Calculated properties

[DFT-HSE06] low quartz (SiO₂), defect pair of a hafnium substitutional on silicon and the oxygen vacancy, charge -1, spin 1/2, about C1 symmetry, nucleus: Hf with 3 O at 1.96 to 1.97 Å and 1 Si at 2.62 Å, part of the defect and with the most spin (remark: hardly checked against measurements for such a metal; a lower, rearranged state exists; the orbital term is left out, and may be large; the isotropic part lacks core polarization): isotropic ¹⁷⁷Hf hyperfine coupling a = 26.7 MHz, axial ¹⁷⁷Hf hyperfine coupling b (A∥ = a + 2b) = 19.5 MHz
[LAK on r2SCAN geometries] amorphous InGaZnO4 of low density (4.75 g/cm³), O atom (neighbours Zn at 1.94 Å (which has 3 O), Zn at 2.06 Å (3 O), In at 2.20 Å (5 O), In at 2.21 Å (5 O); 2.78 Å from the defect) at an O vacancy (charge +2; the missing O was bonded to 1 In and 3 Zn; nearest metals In at 2.0 Å, Zn at 2.0 Å, Zn at 2.3 Å, Zn at 3.1 Å and Zn at 3.2 Å) (remark: such values missed their lab check; a learned potential made the glass): quadrupole coupling C_Q of ¹⁷O = 1.77 MHz, field-gradient asymmetry η = 0.68
[transition-state theory on RPBE//r2SCAN+rVV10] clean Si(001)-2×1, reaction C2H4(g) → C2H4* (addition to dangling bonds; one C atom bonds to each site) at neighbouring atoms of two dimers in one row (bare Si and bare Si), 2.36 nm² cell (remark: r2SCAN+rVV10 missed its lab check on barriers; a state with two lone dangling bonds may have a lower, spin-polarized form): log10 of the rate of crossing the barrier in s⁻¹ (from the gas at 1 Torr, per free site, 600 °C) = 1.8, log10 of the rate of crossing the barrier in s⁻¹ (from the gas at 1 Torr, per free site, 800 °C) = 1.9, log10 of the rate of crossing the barrier in s⁻¹ (from the gas at 1 Torr, per free site, 1000 °C) = 2.0
[DFT-r2SCAN] In-Ga-Zn oxide (amorphous, 1:1:2 metal atomic ratio), O atom (bonded to 1 Ga and 2 Zn; 3.81 Å from the defect) at interstitial H (charge +1; as a hydroxyl; nearest metals Ga at 2.4 Å, Zn at 2.6 Å, Zn at 2.8 Å, Ga at 2.8 Å and In at 3.0 Å) (remark: such values missed their lab check; a learned potential made the glass): quadrupole coupling C_Q of ¹⁷O = 6.21 MHz, field-gradient asymmetry η = 0.76
[r2SCAN+rVV10] isolated slab with 12 metal-atom layers built from bulk P42/nmc HfO₂ in the (112) orientation, symmetry-restricted bare slab, Miller indices for a 3.6 × 3.6 × 5.2 Å cell (remark: the same calculation in HSE06 missed its lab check; keeps its phase only while its symmetry is held; the k-mesh can miss a band edge): ionisation energy (from the bulk band edge, mean of both faces) = 6.14 eV
[HSE06 ΔSCF on r2SCAN+rVV10 geometries] bare Ge(100), with buckled dimers (p(2×2)), O atom (bonded to H and C, and to Ge of the surface) of intact adsorbed iPrOH, coverage 0.78 per nm²: core-level O 1s binding energy (from the vacuum level of the adsorbate-free surface, calibrated to one measured line) = 538.37 eV
[r2SCAN with semicore states] amorphous In-Ga oxide (In:Ga = 1:2), Ga atom (bonded to 5 O at 1.87 to 2.10 Å), defect-free, quenched sample 1 (remark: such values missed their lab check; a learned potential made the glass): quadrupole coupling C_Q of ⁷¹Ga = -24.4 MHz
[PBE0-D3(BJ)] the gas-phase reaction Ru(EtCp)(dmpd) + H2 → Ru(dmpd)H + EtCpH, dmpd: 2,4-dimethylpentadienyl (remark: not checked against measurements): reaction enthalpy at 298 K = 290.2 kJ/mol, reaction entropy at 298 K and 1 bar = 86 J/(mol K)
[transition-state theory on HSE06-D3(BJ)//r2SCAN+rVV10] amorphous Al₂O₃ with 7.2×10¹⁴ OH/cm², reaction O-H* + MoO2Cl2 → O-MoO2Cl* + HCl at a full inhibitor layer of tris(dimethylamino)(methyl)silane (bound by SiMe(NMe2)3 + H* → SiC5H15N2* + C2H7N; 1.8 per nm²), 1.11 nm² supercell, gas pressure 10 Pa (remark: not checked against measurements; one patch of a glass that a learned potential made; other bonds change too; the slab has a lower form; with estimated vibrations): log10 of the net rate per site in s⁻¹, ignoring competing reactions (250 °C) = 0.2, log10 of the net rate per site in s⁻¹, ignoring competing reactions (400 °C) = -0.1, log10 of the net rate per site in s⁻¹, ignoring competing reactions (550 °C) = -0.2
[r2SCAN+rVV10 on rescaled rev-vdW-DF2 geometries] CoAl(110) slab with one Pt atom substituted at the Co site 4.1 Å below its Al/Co-terminated surface (remark: the same calculation in rev-vdW-DF2 missed its lab check on pure metals; the slab may have a lower magnetic state): substitution energy (Pt taken from solid Pt, Co returned to ferromagnetic solid Co) = -0.73 eV
[r2SCAN+rVV10//rev-vdW-DF2] SiH₄* dissociation to SiH₃* + H* on O/Mo(110) with 10.7 O atoms/nm², lateral cell area: 1.12 nm² (remark: the same calculation in rev-vdW-DF2 missed its lab check on clean surfaces' barriers; the layer has a lower arrangement that the search missed; it binds differently on the clean surface; the clean surface's value is doubtful): energy of the transition state less that on the clean surface, both relative to the gas = 2.50 eV
[r2SCAN+rVV10//rev-vdW-DF2] CH₃N(C)CH(a) → CH₃NC(a) + CH(a) on the ruthenium (0001) surface (remark: the same calculation in rev-vdW-DF2 missed its lab check): activation barrier from the adsorbed reactant = 0.46 eV
[HSE06 on r2SCAN geometries] amorphous In-Ga-Zn oxide (In:Ga:Zn = 1:4:1), Ga atom (bonded to 5 O at 1.83 to 2.18 Å), defect-free, quenched sample 1 (remark: such values missed their lab check; a learned potential made the glass): quadrupole coupling C_Q of ⁷¹Ga = -25.2 MHz
[r2SCAN+rVV10] clean Cu(111), reaction CH3O3S* → CH3O2S* + O* at a full inhibitor layer of methanesulfonic acid (bound by MeSO3H → CH3SO3* + ½ H2; 5.4 per nm²), slab cell with a surface area of 1.48 nm² (remark: other bonds change too): Bader charge of the reacting Cu atom at the transition state = 0.25 e, Bader charge of the reacting S atom at the transition state = 2.40 e, Bader charge of the reacting O atom at the transition state = -0.94 e